r²SCAN predicts that a neutral N vacancy (site 1 of 5) in Ga2Al3N5 in R3m (40-atom cell) (remark: doubtful) has a total magnetic moment per cell of 0.125 μ_B and a largest on-site spin moment of 0.008 μ_B.
LDA gives the (11-20) surface of CaAg2S2 in P-3m1 (6.2 Å film) a calculated smallest direct gap of 0.887 eV.
r2SCAN+SOC predicts that ordered Sn₀.₂Ge₀.₆Si₀.₂ in Cm has a density of states within about 0.4 eV of the Fermi energy of 0.041 states/eV per atom.
RS-DDH predicts that HgAg₂SI₂ in Cmc2₁ has a calculated band gap of 2.46 eV.
HSE12s predicts that Ni₂RhFe in I4/mmm has a calculated band gap of 0.00 eV.
GGA-PBEsol gives the (11-20) surface of CdAl4As4Se in R3m (6.1 Å film) an ionization energy of 5.37 eV.
MACE-MPA-0 (machine-learned potential) gives a Cl atom occupying a S lattice site (site 2 of 8) in Ga₂Zn₃CdAg₂S₈ in P1 (1 of 16 replaced) an energy of substitution of -0.03 eV.
r2SCAN+SOC gives BaSrCa2Zn2N4 in Amm2 (remark: doubtful) a hole effective mass (harmonic mean over directions) of 0.816 m0.
r²SCAN predicts that a Cd atom occupying a Ta lattice site in V₂Ta Laves phase in Fd-3m (1 of 8 replaced) has an energy of substitution of 1.54 eV.
vdW-DF2 gives Mo substituting for Si in Si2N2O in Cmc21 (1 in 24) a total magnetic moment per cell of 2.004 μ_B and a largest on-site spin moment of 1.518 μ_B.
r2SCAN+SOC gives the (11-20) face of PdBa₂Ge in R3m (d_slab = 9.0 Å) an electron work function of 2.59 eV.
r²SCAN predicts that CoPS in Pmn2₁ has a hole effective mass (harmonic mean over directions) of 0.379 m0.